First-principles data

In2AlPAs2 (P3m1) by DFT (PBEsol) → c13 35.94 GPa, c33 122.2 GPa, c44 28.35 GPa, ν (Hill average) 0.285, empirical-model Hv 4.865 GPa, polycrystalline longitudinal sound velocity 4.741 km s⁻¹
rhombohedral LaLiTe2 (R-3m, No. 166) by DFT (PBEsol) → c13 21.78 GPa, c33 46.75 GPa, c44 14.72 GPa, ν (Hill average) 0.285, polycrystalline longitudinal sound velocity 3.171 km s⁻¹, polycrystalline shear wave velocity 1.740 km s⁻¹
rhombohedral Al4Ge3O14Si (R-3m, No. 166) by DFT (PBEsol) → c13 196.4 GPa, c33 430.3 GPa, c44 133.5 GPa, ν (Hill average) 0.371, polycrystalline longitudinal sound velocity 8.144 km s⁻¹, polycrystalline shear wave velocity 3.689 km s⁻¹
MgCd4S2Se3 (R3m) by DFT (PBEsol) → c13 38.13 GPa, c33 86.28 GPa, c44 13.81 GPa, ν (Hill average) 0.364, polycrystalline longitudinal sound velocity 3.931 km s⁻¹, polycrystalline shear wave velocity 1.816 km s⁻¹